cubic ErPdSb (F-43m) was studied in r2SCAN+rVV10, where its E_form equals -1.25 eV/atom.
perovskite RbCaH3 was studied in r2SCAN, where its E_form equals -0.50 eV/atom.
hexagonal GaHf3N2 (P-6m2) was studied in r2SCAN, where its E_form equals -1.39 eV/atom.
orthorhombic LaZrTa3O11 (C2221) was studied in r2SCAN, where its E_form equals -3.39 eV/atom.
In the lab, Si2ON2 (Cmc21) shows a formation enthalpy of -925 kJ/mol, or -1.917 eV/atom (sinoite, 298.15 K). Si2ON2 (Cmc21) was studied in r2SCAN+rVV10, where its E_form equals -1.87 eV/atom.
Within r2SCAN, orthorhombic NiRhGe2 (Pmc21) is found to have an E_form of -0.41 eV/atom.
Within r2SCAN, cubic LaTiO3 (Pm-3m) is found to have an E_form of -3.48 eV/atom.
monoclinic SmHfF7 (P21) was studied in r2SCAN+rVV10, where its E_form equals -4.26 eV/atom.
Within r2SCAN, Al2IrO6 (P42/mnm) is found to have an E_form of -2.13 eV/atom.
hexagonal Y2CTe (P63/mmc) was studied in r2SCAN, where its E_form equals -1.09 eV/atom.
orthorhombic Zr2Ni3 (Cmcm) was studied in r2SCAN, where its E_form equals -0.36 eV/atom.
Within r2SCAN+rVV10, rhombohedral Sb16Te3 (R-3m) is found to have an E_form of -0.03 eV/atom.
tetragonal Ti4CrC4 (I4/m) was studied in r2SCAN, where its E_form equals -0.79 eV/atom.
tetragonal CaBeO2 (I-42d) was studied in r2SCAN, where its E_form equals -2.92 eV/atom.
Within r2SCAN+rVV10, Ga8Bi7Sb (F-43m) is found to have an E_form of -0.02 eV/atom.
IrAg8 (I4/mmm) was studied in r2SCAN, where its E_form equals 0.17 eV/atom.